First-principles data

| Compound | Case | Functional | Remark | Result |
|---|---|---|---|---|
| transition state for gas-phase oxidative addition of Si2H6 to Ni(CO)3 to give Ni(SiH3)2(CO)3 | along the singlet reaction coordinate | ωB97X-D3(BJ) | - | silicon–silicon separation in the breaking bond 2.36 Å; MBO of the breaking Si–Si bond 0.87; Ni-Si distance (shorter forming bond) 2.71 Å; Ni-Si Mayer bond order (shorter forming bond) 0.21; Ni-Si distance (longer forming bond) 2.80 Å; Ni-Si Mayer bond order (longer forming bond) 0.19 |
| second intermediate in the aqueous cleavage of the Si-Si bond of SiF-Si under the dimer of a nine-atom cage cut from Si(100) and capped with H (a cluster model of silicon) by OH⁻ | 3 further explicit waters, etchant at 1 mol/L, associative path; at this point: with the bond broken and a new group on the center | B3LYP-D4/C-PCM | - | Si-Si bond distance (bond to the leaving group) 4.500 Å; length of the new Si-O bond 1.638 Å; angle subtended at the central atom by the added group and the leaving group 67 ° |
| first intermediate in the aqueous cleavage of the Si-Si bond of Si(OH)-Si across the dimer of a nine-atom cage cut from Si(100) and capped with H (a cluster model of silicon) by F⁻ | 3 further explicit waters, etchant at 1 mol/L, associative path; at this point: adduct | B3LYP-D4/C-PCM | - | Si-Si bond distance (bond to the leaving group) 2.387 Å; length of the new Si-F bond 1.842 Å; angle subtended at the central atom by the added group and the leaving group 87 ° |
| second intermediate in the aqueous cleavage of the Si-Si bond of SiH(SiH3)(OH)-SiH3 (a cluster model of silicon) by HF2⁻ | 3 further explicit waters, etchant at 1 mol/L, associative path; at this point: with the bond broken and a new group on the center | B3LYP-D4/C-PCM | - | Si-Si bond distance (bond to the leaving group) 3.990 Å; length of the new Si-F bond 1.640 Å; angle subtended at the central atom by the added group and the leaving group 166 ° |
| first transition state in the aqueous cleavage of the Si-Si bond of Si(SiH3)2(OH)-SiH3 (a cluster model of silicon) by water | 6 further explicit waters, in pure water, associative path; at this point: Si-O forms and 2 H transfers | B3LYP-D4/C-PCM | - | Si-Si bond distance (bond to the leaving group) 2.859 Å; imaginary frequency magnitude 610 1/cm; silicon–oxygen separation along the forming bond 1.737 Å; angle between the forming bond and the leaving-group bond 176 ° |
| intermediate in the aqueous oxidation of the Si-Si bond of Si(SiH3)2(OH)-SiH3 (a cluster model of silicon) by HO2⁻ | 6 further explicit waters, etchant at 1 mol/L, multistep oxidation; at this point: adduct | B3LYP-D4/C-PCM | - | Si-Si bond distance (bond to the leaving group) 2.351 Å |
| the intermediate in the aqueous oxidation of the Si-Si bond of SiH2(OH)-SiF3 (a cluster model of silicon) by HO2⁻ | 3 further explicit waters, etchant at 1 mol/L, multistep oxidation; at this point: with the bond whole | B3LYP-D4/C-PCM | - | Si-Si bond distance (bond to the leaving group) 2.362 Å |
| the transition state of the gas-phase addition WO2Cl2 + Si2H6 → W(SiH3O)2Cl2 | singlet path | ωB97X-D3(BJ) | spin-contaminated | silicon–silicon separation in the breaking bond 2.58 Å; MBO of the breaking Si–Si bond 0.63; Si-O distance (shorter forming bond) 1.98 Å; Si-O Mayer bond order (shorter forming bond) 0.55; Si-O distance (longer forming bond) 2.00 Å; Si-O Mayer bond order (longer forming bond) 0.53 |
| second transition state in the aqueous oxidation of the Si-Si bond of SiH2(OH)-SiH2OH (a cluster model of silicon) by peracetic acid | 3 further explicit waters, etchant at 1 mol/L, multistep oxidation; at this point: Si-O forms, Si-Si breaks and O-O breaks | B3LYP-D4/C-PCM | - | Si-Si bond distance (bond to the leaving group) 2.419 Å; imaginary frequency magnitude 420 1/cm |
| second intermediate in the aqueous cleavage of the Si-Si bond of SiF2-Si on an edge of a ten-atom cage cut from silicon and capped with H, as on a (100) face (a cluster model of silicon) by HF2⁻ | 3 further explicit waters, etchant at 1 mol/L, associative path; at this point: with the bond broken and a new group on the center | B3LYP-D4/C-PCM | - | Si-Si bond distance (bond to the leaving group) 3.754 Å |
| gaseous Si(SiMe3)F2⁻ | singlet, anion of: difluoro(trimethylsilyl)silicon | ωB97X-D3(BJ) | - | Si–Si distance 2.410 Å; Si–F interatomic distance (central atom to ligand) 1.693 Å; F-Si-F angle (at the central atom) 98 degrees; smallest F-Si-Si angle (at the central atom) 94 degrees; largest F-Si-Si angle (at the central atom) 95 degrees |
| second intermediate in the aqueous cleavage of the Si-Si bond of SiHF-Si on an edge of a ten-atom cage cut from silicon and capped with H, as on a (100) face (a cluster model of silicon) by OH⁻ | 3 further explicit waters, etchant at 1 mol/L, associative path; at this point: with the bond broken and a new group on the center | B3LYP-D4/C-PCM | - | Si-Si bond distance (bond to the leaving group) 4.201 Å; length of the new Si-O bond 1.642 Å; angle subtended at the central atom by the added group and the leaving group 42 ° |
| the first transition state in the aqueous cleavage of the Si-Si bond of SiH2-SiH2 in the ring SiH2(SiH2)3 (a cluster model of amorphous silicon) by F⁻ | 3 further explicit waters, etchant at 1 mol/L, associative path; at this point: Si-F forms | B3LYP-D4/C-PCM | - | Si-Si bond distance (bond to the leaving group) 2.361 Å; imaginary frequency magnitude 100 1/cm; silicon–fluorine separation along the forming bond 2.248 Å; angle between the forming bond and the leaving-group bond 89 ° |
| the second intermediate in the aqueous cleavage of the Si-Si bond of SiH-Si at a corner of a ten-atom cage cut from silicon and capped with H, as on a (111) face (a cluster model of silicon) by F⁻ | 3 further explicit waters, etchant at 1 mol/L, associative path; at this point: with the bond broken and a new group on the center | B3LYP-D4/C-PCM | - | Si-Si bond distance (bond to the leaving group) 3.637 Å; length of the new Si-F bond 1.671 Å; angle subtended at the central atom by the added group and the leaving group 170 ° |
| third transition state in the aqueous cleavage of the Si-Si bond of SiH2(OH)-SiH(SiH3)2 (a cluster model of silicon) by F⁻ | 3 further explicit waters, etchant at 1 mol/L, associative path; at this point: H transfer | B3LYP-D4/C-PCM | - | Si-Si bond distance (bond to the leaving group) 4.158 Å; imaginary frequency magnitude 898 1/cm |
| third transition state in the aqueous oxidation of the Si-Si bond of SiH2(OH)-Si(SiH3)3 (a cluster model of silicon) by H2O2 | 3 further explicit waters, etchant at 1 mol/L, multistep oxidation; at this point: Si-O forms, Si-Si breaks, O-O breaks and H transfer | B3LYP-D4/C-PCM | - | Si-Si bond distance (bond to the leaving group) 2.482 Å; imaginary frequency magnitude 457 1/cm |
| second intermediate in the aqueous cleavage of the Si-Si bond of Si(SiH3)2(OH)-SiH3 (a cluster model of silicon) by HF2⁻ | 3 further explicit waters, etchant at 1 mol/L, associative path; at this point: with the bond broken and a new group on the center | B3LYP-D4/C-PCM | - | Si-Si bond distance (bond to the leaving group) 3.955 Å; length of the new Si-F bond 1.652 Å; angle subtended at the central atom by the added group and the leaving group 177 ° |
| second transition state in the aqueous cleavage of the Si-Si bond of Si(SiH3)(OH)2-SiH3 (a cluster model of silicon) by OH⁻ with N(CH3)4⁺ | 3 further explicit waters, etchant at 1 mol/L, its parts already together, associative path; at this point: Si-Si breaks | B3LYP-D4/C-PCM | - | Si-Si bond distance (bond to the leaving group) 2.951 Å; imaginary frequency magnitude 87 1/cm |
| the first intermediate in the aqueous cleavage of the Si-Si bond of SiH2(SiH3)-SiH3 (a cluster model of silicon) by F⁻ | 3 further explicit waters, etchant at 1 mol/L, associative path; at this point: adduct | B3LYP-D4/C-PCM | - | Si-Si bond distance (bond to the leaving group) 2.353 Å; length of the new Si-F bond 1.947 Å; angle subtended at the central atom by the added group and the leaving group 84 ° |
| aqueous Si(OH)2F-SiH3 | before any attack on the bond shown by the dash | B3LYP-D4/C-PCM | - | Si-Si bond distance (bond to the leaving group) 2.335 Å |
| second intermediate in the aqueous cleavage of the Si-Si bond of SiH2(OH)-SiH2CH3 (a cluster model of carbon-doped silicon) by F⁻ | 3 further explicit waters, etchant at 1 mol/L, associative path; at this point: with the bond broken and a new group on the center | B3LYP-D4/C-PCM | - | Si-Si bond distance (bond to the leaving group) 4.353 Å; length of the new Si-F bond 1.631 Å; angle subtended at the central atom by the added group and the leaving group 109 ° |
| intermediate in the aqueous oxidation of the Si-Si bond of Si(OH)3-SiH3 (a cluster model of silicon) by H2O2 | 1 further explicit water, etchant at 1 mol/L, multistep oxidation; at this point: adduct | B3LYP-D4/C-PCM | - | Si-Si bond distance (bond to the leaving group) 2.351 Å |
| second transition state in the aqueous cleavage of the Si-Si bond of Si(SiH3)(OH)2-SiH3 (a cluster model of silicon) by HF with HCl | 3 further explicit waters, etchant at 1 mol/L, its parts already together, associative path; at this point: Si-Si breaks and 2 H transfers | B3LYP-D4/C-PCM | - | Si-Si bond distance (bond to the leaving group) 3.544 Å; imaginary frequency magnitude 51 1/cm |
| the second intermediate in the aqueous cleavage of the Si-Si bond of SiH2(OH)-SiH(SiH3)2 (a cluster model of silicon) by F⁻ | 3 further explicit waters, etchant at 1 mol/L, associative path; at this point: with the bond broken and a new group on the center | B3LYP-D4/C-PCM | - | Si-Si bond distance (bond to the leaving group) 4.390 Å; length of the new Si-F bond 1.638 Å; angle subtended at the central atom by the added group and the leaving group 83 ° |